DFT results

1. Si (silicon), substitutional gallium neighboring substitutional gallium (GaSi–GaSi), charge -1, spin 1/2, about D3d symmetry, nucleus: Si with 4 Si at 2.36 Å, 6.54 Å from the atom with the most spin, mean of 6 alike: PBEsol on HSE06 geometries (remark: the isotropic part lacks core polarization) A_iso(²⁹Si) -0.32 MHz, anisotropic part b of the silicon-29 hyperfine interaction (where A∥ = a + 2b) -0.58 MHz